First-principles data

Task: estimate the r2SCAN+rVV10 result for the band of the O-H stretch of hydrogen-bonded OH bonded to Si (the higher in wavenumber of 2 such; one mode per cell) at the reacting site before the step Zr-O-H* + HfCl4 → Zr-O-HfCl3* + HCl (earlier: ZrCl4 binds at O-H and loses Cl as HCl, then H2O replaces the grafted group's Cl with OH, releasing HCl (three times)) on α-cristobalite SiO2(101) with 4.9 single silanols per nm² (1.6 nm² cell) (remark: such values missed their lab check in r2SCAN+rVV10; rough for a hydrogen-bonded group).
Answer: anharmonic vibrational frequency in the Morse approximation 3105 cm⁻¹

Q: What does HSE06-D3(BJ)//r2SCAN+rVV10 give for the reaction GeH3SiH3(g) → GeH2SiH3* + H* (dissociative adsorption) at the two atoms of one dimer (bare Ge and bare Ge) on clean (001) surface of germanium with 2×1 periodicity (in-plane supercell area 2.56 nm²) (remark: r2SCAN+rVV10 missed its lab check on barriers)?
A: The energy barrier measured from the adsorbed state is 0.65 eV, the transition-state energy relative to the separated reactants is -0.13 eV, the reverse barrier is 1.96 eV and the overall energy barrier (largest rise from any state to a later one) is 0.65 eV.

Q: What does r2SCAN-D4/SMD//B3LYP-D4 give for the cleavage of the Ge–Si bond by aqueous F⁻ in the GeH2(SiH3)-SiH3 cluster model of SiGe (no further explicit solvent waters, etchant at 1 M, direct pathway, no adduct) (remark: this method missed its lab check; the change with temperature is unreliable; rough, as its top isn't a saddle; with so few waters the barrier may be far off; ωB97M-V's barriers for Ge and SiGe are far above those from measured etch rates)?
A: The log10 of the reaction rate per bond in 1/s from the Eyring equation at 80 °C with 1 M etchant is -2.0.

Task: estimate the binary-encounter-Bethe (BEB) theory on G0W0 levels//ωB97X-D3(BJ) result for gaseous GeH2(py) (name: dihydrido(pyridine)germanium) (remark: not checked against measurements).
Answer: total electron-impact ionization cross section at 50 eV 17.8 Å², total electron-impact ionization cross section at 70 eV 18.3 Å², total electron-impact ionization cross section at 100 eV 17.4 Å², total electron-impact ionization cross section at 200 eV 13.4 Å², total electron-impact ionization cross section at 500 eV 7.68 Å² and total electron-impact ionization cross section at 1000 eV 4.62 Å²

Q: What does transition-state theory on r2SCAN+rVV10 give for the reaction Si-Si + NH3 → Si-NH2 + H-Si of one molecule with one Si-Si bond in non-crystalline SiOₓ of composition x = 1.75 (Si40O70 cell) (single site chosen for a low-energy TS: bond length 2.37 Å, Si under attack bound to 3 O and 1 Si, departing Si bound to 3 O and 1 Si with angles of 107°, 110° and 112° to that bond) (remark: not checked against measurements; the glass is a bond-switching model; no tunnelling or back reaction)?
A: The log10(A/s⁻¹) at 900 °C (ZPE term included in A) is 12.8.

Task: estimate the optB88-vdW//rev-vdW-DF2 result for CH3CH2I* dissociation to CH3CHI* + H* on PF3/Rh(111) with 3.0 PF3 species/nm² (slab cell with a surface area of 1.01 nm²) (remark: the same calculation in rev-vdW-DF2 missed its lab check on clean surfaces' barriers; the barrier may be too high, as the path starts above the reactants' lowest state; only an estimate, as no saddle converged; a reactant or product has no intact minimum; further bonds break past the saddle).
Answer: activation energy from the adsorbed reactant 0.93 eV

Q: What does harmonic transition-state theory on r2SCAN+rVV10//rev-vdW-DF2 give for the reaction CH3CH2CH2N(CH3)CH3* → CH3CHCH2N(CH3)CH3* + H* on Al/Cu-terminated θ-CuAl2(101) (remark: the same calculation in rev-vdW-DF2 missed its lab check on barriers)?
A: The log10 k_fwd (s⁻¹) at 200 °C is -1.7, the log10 k_fwd (s⁻¹) at 300 °C is 0.7, the log10 k_fwd (s⁻¹) at 400 °C is 2.5, the log10 of the reverse reaction rate per site in s⁻¹ at unit coverages and 300 °C is 3.8 and the log10 of the probability of reaction per surface impingement from the gas at 300 °C is -5.5.

Task: estimate the r2SCAN-D4/SMD//B3LYP-D4 result for the reaction in which HOCl in water oxidizes the silicon–germanium bond of the SiGe model cluster SiH2(GeH3)-GeH3 (3 extra explicit H2O, [etchant] = 1 M, multistep oxidation, not the lowest path found) (remark: this method missed its lab check; only the oxidant's O transfer was searched, and its Cl transfer may be much faster; ωB97M-V's barriers for Ge and SiGe are far above those from measured etch rates).
Answer: Gibbs energy of activation at 25 °C taken as the largest increase from the reactants or any preceding minimum 75.5 kJ/mol